We ran r2SCAN on fct CoPt (remark: doubtful: it includes the strain energy of another functional's geometry) and found that its formation energy per atom is -0.1 eV/atom.
When TaVIr$_2$ (P4/mmm, tetragonal) (superlattice with a 1 + 1 repeat) is calculated with PET-OMat-S (machine-learned potential), the formation energy per atom is -0.6 eV/atom.
We ran rVV10 on TaNbS4 (P-3m1) (2 + 2 superlattice) and found that its V/N is 20 Å³ per atom.
We ran HSE06 on a sheet of CaTlSCl (two monolayers in the same orientation, thallium above calcium) (remark: doubtful) and found that its E$_{vac}$ − E$_{CBM}$ is 6.0 eV.
We ran LDA on MgIr$_2$Sn$_2$ (Pmmn, orthorhombic) (remark: doubtful: it includes the strain energy of another functional's geometry) and found that its formation energy per atom is -0.3 eV/atom.
When ZnCdSb$_2$P$_2$ (Pm, monoclinic) (superlattice with a 1 + 1 repeat) is calculated with MS0 (remark: doubtful: it includes the strain energy of another functional's geometry), the formation energy per atom is 0.3 eV/atom.
We ran LAK on CrMoAs4 (P-3m1) (2 + 2 superlattice) and found that its reflectivity R(λ = 589 nm) is 46.40 %, its refractive index n (λ = 589 nm) is 4.466, its imaginary part of the refractive index at 589 nm is 1.857, its refractive index n (λ = 193 nm) is 1.365 and its imaginary part of the refractive index at 193 nm is 2.483.
We ran MACE-MPA-0 (machine-learned potential) on TiPtIn (P6$_3$/mmc, hexagonal) and found that its formation energy per atom is -0.5 eV/atom.
When Fe$_6$ScAlN (P4mm, tetragonal) (superlattice with a 1 + 1 repeat) is calculated with r2SCAN, the magnetization M is 1.4 μB/atom.
We ran HSE06 on CsBiS$_2$ (R3m, rhombohedral) and found that its V/N is 31 Å³ per atom.
When HgCdSTe (R3m, rhombohedral) is calculated with r2SCAN, the V/N is 31 Å³ per atom.
We ran r2SCAN on K$_4$Ge$_4$As$_2$SbP (Cm, monoclinic) and found that its average bond length from Ge to its 3 closest atoms is 2.571 Å.
We ran PET-OMat-S (machine-learned potential) on Cr$_2$Co$_2$SiGe (P$\bar{6}$m2, hexagonal) (superlattice with a 1 + 1 repeat) and found that its formation energy per atom is -0.2 eV/atom.
When KAuAl$_2$O$_4$ (P$\bar{6}$m2, hexagonal) (superlattice with a 1 + 1 repeat) is calculated with r2SCAN, the crystallographic density D$_x$ is 6.704 g cm⁻³, the mean nearest-neighbour distance is 2.107 Å, the cell length a is 2.885 Å, the cell parameter along the c axis is 12.16 Å, the average bond length from K to its 12 closest atoms is 2.747 Å and the average bond length from Au to its 12 closest atoms is 2.794 Å.
We ran PET-OMat-S (machine-learned potential) on TaIrRhZn (I$\bar{4}$m2, tetragonal) and found that its V/N is 15 Å³ per atom.
When Mg$_3$ZnS$_2$Te$_2$ (Pmm2, orthorhombic) is calculated with r²SCAN+D4, the CBM effective mass is 0.26 m0.
We ran MACE-MPA-0 (machine-learned potential) on FePdNi$_4$ (P$\bar{3}$m1, trigonal) (superlattice with a 2 + 2 repeat) and found that its V/N is 12 Å³ per atom.
We ran PBEsol on SnGeO4 (I-4m2) (1 + 1 superlattice) and found that its relative permittivity ε$_r$ (electronic contribution, averaged over directions) is 4.192 and its zero-frequency electronic refractive index (directional average) is 2.047.
When CsRbZn$_2$SbP (P3m1, trigonal) (superlattice with a 1 + 1 repeat) is calculated with PBEsol, the V/N is 30 Å³ per atom.
We ran TASK on Cd$_2$Mg$_4$S$_2$Te$_3$Se (Cm, monoclinic) and found that its CBM effective mass is 0.24 m0.
When Zr$_3$AlC (Pm$\bar{3}$m, cubic) is calculated with PET-OMat-S (machine-learned potential), the V/N is 19 Å³ per atom.
Experiment gives ZnSiAs2 (I-42d) a formation enthalpy of -92.9 kJ/mol. We ran r2SCAN on chalcopyrite ZnSiAs$_2$ (I$\bar{4}$2d, tetragonal) and found that its formation energy per atom is -0.3 eV/atom.
We ran PBEsol on PdPt$_2$NiGe$_2$ (P3m1, trigonal) and found that its formation energy per atom is -0.4 eV/atom.
When CoNi$_3$Se$_2$S$_2$ (Cmm2, orthorhombic) (superlattice with a 1 + 1 repeat) is calculated with r²SCAN+rVV10, the V/N is 17 Å³ per atom.